Computed values

According to ωB97M-V//ωB97X-D3(BJ), the encounter complex of SiCl(CH3)3 and Si(OOH)(OSiH3)3 on the gas-phase pathway to Si(CH3)3(OOSi(OSiH3)3) and HCl (singlet; second reactant: a molecular model of a hydroperoxide; surface modeled: silica) (remark: not checked against measurements) has an enthalpy minus the summed enthalpies of the isolated reactants, all at 298 K of -29.7 kJ/mol.

According to r2SCAN+rVV10, the reaction N(surface) + 1/2 O2(g) → O(surface) + 1/2 N2(g) on initially bare TiN(100), after replacing 5.6 N per nm² by O (0.71 nm² cell) (remark: not checked against measurements) has an average reaction energy from zero to this coverage of -1.93 eV.

At the rev-vdW-DF2//r2SCAN+rVV10 level, the etch step (*Ge)SiF3 + *Ge-F → *Ge + *Ge + SiF4(g) (SiF4 leaving, with a neighbour's F; once the site has reacted with 2 F2; Ge in place of three of the site's Si neighbours) on Si(100)-(2×1), with one F on each dimer atom (1.18 nm² cell) (remark: not checked against measurements) shows a ΔE_rxn (to adsorbed products) of -0.75 eV.

According to r2SCAN with half a core hole, an O atom (neighbours Ga at 1.84 Å (which has 4 O), Ga at 1.86 Å (4 O), Zn at 2.22 Å (5 O)) in reduced-density amorphous InGaZnO4 (ρ = 5.53 g cm⁻³) (quenched, defect-free, sample ID 1, 1 eV broadening applied, energy calibrant: measured ZnO peak) (remark: not checked against measurements; a learned potential made the glass) has a maximum cross-section σ_max of the 1st of 4 O K-edge absorption peaks of 1.22 Mb, a σ_abs at O K-edge peak 2 of 4 of 1.16 Mb, an oxygen K-edge X-ray absorption cross section at peak 3 of 4 of 0.82 Mb and a maximum cross-section of the 4th of 4 peaks in the O K-edge absorption spectrum of 0.42 Mb.

At the r2SCAN+rVV10 level, polar orthorhombic (Pca21) HfO2 with Gd on 12.5% of the cation sites and Nb on 12.5% of the cation sites (stress-free, one quasi-random Hf24Gd4Nb4O64 cell, uniform polarization reversal through the tetragonal structure) (remark: this method missed its lab check; real films switch at far lower fields) shows an intrinsic Ec from the steepest slope of the path (forward) of 9.6 MV/cm and an intrinsic coercive field from the maximum slope of the switching path, backward of 12.1 MV/cm.

According to PBE0-D3(BJ)//ωB97X-D3(BJ), gaseous SiH3(OEt) (name: ethoxysilane) (remark: not checked against measurements) has a vertical IP of 10.21 eV and an IE_ad of 9.73 eV.

At the ωB97M-V/C-PCM//B3LYP-D4 level, the aqueous cleavage of the Hf-O bond of HfF3-OSi(OH)3 (a cluster model of a silicate of Hf) by water (hydrolysis in pure water, 3 additional explicit water molecules) (remark: this method missed its lab check; includes the metal's uptake of water; the metal may hold too few waters; forms with a further bridge, which can be much lower, were left out) shows a ΔGRC relative to isolated reactants (T = 25 °C) of -129.3 kJ/mol and a free energy of the product complex with respect to the isolated reactants at 25 °C of -91.3 kJ/mol.

According to ωB97X-D3(BJ), the precursor complex in the gas-phase ligand metathesis of WO2Cl2 with BH3 giving WH(O)2Cl and BH2Cl (calculated as a singlet) has a B-Cl internuclear distance for the bond formed in going from reactants to products of 3.68 angstrom and a MBO of the B–Cl bond that forms in the reaction of 0.00.

At the HSE06 on r2SCAN geometries level, an interstitial Ir atom in OSG (SiCOH) with two methyl groups per three Si atoms (total charge +1, EF halfway between the band edges, sample mean over cells with the metal at each cell's lowest-energy site) (remark: not checked against measurements; the glass is a bond-switching model) shows a solution energy referenced to the isolated Ir atom of -2.31 eV.

At the TASK level, an O vacancy near the interface of SiO2 on Si(001) (5.4 Å into the amorphous SiO2 from interface 2, at a site bonded to 2 Si) (remark: one site in one model; shallow levels aren't counted) shows a most stable charge state over the full Si bandgap of 0.00 e.

At the DD-PBE0 on r2SCAN geometries level, an extra Cu atom in hydrogenated amorphous silicon carbide (SiC:H) with 42% H (charge state q = 0, arithmetic mean over cells) (remark: not checked against measurements; the glass is a bond-switching model) shows an overall barrier to travel 10 Å from the most stable position of 1.61 eV.

At the PBE0-D3(BJ) level, gaseous AlCl3(NHMe2) shows a dipole moment of the molecule, μ of 6.52 D, a HOMO energy, E_HOMO of -8.46 eV, a calculated H-L gap of 7.74 eV, a ZPE of 266.7 kJ/mol, a S° at T = 298 K of 419 J/(mol K) and a calculated harmonic wavenumber of the strongest IR absorption band of 562 cm-1.